Computed values

Task: estimate the RPA@r2SCAN result for IrSn2 in I4/mcm.
Answer: relative total energy (Fm-3m phase taken as zero) 32.97 meV atom⁻¹

Q: What does hybrid DFT (HSE06) give for GaAlB2N4 in Amm2?
A: The computed lowest direct band-gap energy E_dir is 4.481 eV.

Task: estimate the r2SCAN+rVV10 result for NaHgSb in P4/nmm (remark: doubtful: it includes the strain energy of another functional's geometry).
Answer: ΔEf -0.3 eV/atom

Task: estimate the hybrid DFT (HSE06) result for Li4IClBr2 in I-4.
Answer: computed Eg 5.6 eV

Q: What does DFT (PBEsol) give for Hf3TiCN3 in Immm?
A: The DOS near EF (about ±0.2 eV) is 0.303 states/eV per atom, the shear modulus (VRH average) is 186.2 GPa, the Young's modulus E in the Hill approximation is 455.3 GPa, the Poisson's ratio (Hill) is 0.223, the polycrystalline longitudinal elastic wave velocity vl is 6.632 km/s and the S-wave velocity of the polycrystalline material is 3.961 km/s.

Task: estimate the rVV10 result for ScAgO2 in P6_3/mmc (+0.5% biaxial strain in the (0001) plane).
Answer: computed lowest direct band-gap energy E_dir 2.759 eV

Task: estimate the MACE-MPA-0 (machine-learned potential) result for InSbO3 in R3m.
Answer: single-crystal elastic constant C44 8.71 GPa, Poisson's ratio (Hill) 0.389, polycrystalline longitudinal elastic wave velocity vl 3.834 km/s, S-wave velocity of the polycrystalline material 1.635 km/s and θD from elastic constants 215.9 K

Q: What does DFT (LDA) give for NiAs-type ScTe in P63/mmc (+2% biaxial strain in the (11-20) plane) (remark: without LO-TO splitting)?
A: The ω_max(Γ) is 228 1/cm.